ScZrRuIr in F-43m, (110) surface, 11.4 Å film by DFT-PBEsol => density of electronic states g(E) within roughly 0.2 eV on either side of the Fermi level 0.710 states/eV per atom
orthorhombic Zr2Pd2Au in Cmcm, (001) face, d_slab = 7.3 Å by r2SCAN+D3(BJ)-ATM+SOC => density of electronic states g(E) within roughly 0.2 eV on either side of the Fermi level 0.704 states/eV per atom
tetragonal ordered Ba0.5Ca0.5 in P4/nmm, (100) face, d_slab = 11.7 Å by DFT (r2SCAN) => density of electronic states g(E) within roughly 0.2 eV on either side of the Fermi level 1.323 states/eV per atom
ZrTaC2 in P4/nmm by HISS => density of electronic states g(E) within roughly 0.2 eV on either side of the Fermi level 0.177 states/eV per atom